Simulation summary

Crystal; Space group; Case; Method; Remark; Result; experiment
rhombohedral W₃Ta₂; No. 166; -; r2SCAN meta-GGA; -; calculated E_g 0.0 eV; -
hexagonal Nb₃S₄; No. 176; -; TM; -; density of states within about 0.4 eV of the Fermi energy 0.441 states/eV per atom; -
rhombohedral Cu₅Rh; No. 155; neutral Va_{Cu} defect (next to 9 Cu and 3 Rh), 24-atom supercell; GGA-PBEsol; -; density of states within about 0.4 eV of the Fermi energy 0.580 states/eV per atom; -
Zr2Co2Al; Immm; (010) surface, 10.4 Å film; HISS; -; calculated E_g 0.0 eV; -
NiAs-type PdTe; -; Br_{Te} defect, sublattice concentration 1/16; PET-MAD-S 1.6 (machine-learned potential); -; substitution energy 0.1 eV; -
orthorhombic In₂AlCu₃Y₃; No. 38; -; r2SCAN meta-GGA; -; "density 6.488 g/cm3; average nearest-neighbor distance 2.762 Å; unit-cell parameter a 3.918 Å; length of lattice vector b 12.80 Å; lattice constant c 7.290 Å; avg. distance from In to its 12 NNs 3.085 Å"; -
trigonal ordered In₀.₁₂₅Ga₀.₅Al₀.₃₇₅N; No. 156; neutral In_{Ga} defect (site 1 of 4), 48-atom supercell; r2SCAN meta-GGA; -; "average outward movement of the atoms coordinating the defect site 0.159 Å; maximum host-atom displacement 0.161 Å"; -
hexagonal InAuNi₂ (101̄0) surface; No. 183; 10.2 Å thick film; HSEsol; doubtful: it includes the strain energy of another functional's geometry; surface energy per unit area 1.3 J/m²; -
monoclinic TiZr₂C₂; No. 12; -; r2SCAN+SOC; -; density of states within about 0.2 eV of the Fermi energy 0.376 states/eV per atom; -
ZrFe10Si2; C2/m; -; SOGGA; -; "density of states within about 0.4 eV of the Fermi energy 0.980 states/eV per atom; electron spin polarization in an energy window around E_F -15.21 %; highest spin moment of any atom 2.128 Bohr magnetons"; -
rhombohedral AlCuSe₂ (112̄0) surface; No. 160; 11.9 Å thick film; HSE06 hybrid DFT; -; calculated E_g (direct) 1.667 eV; bulk AlCuSe2 (I-42d): band gap = 2.67 eV (direct)
tetragonal Sn₃Rh₄Ca₂Sb; No. 115; -; HSE06 hybrid DFT; -; density of states within about 0.4 eV of the Fermi energy 0.383 states/eV per atom; -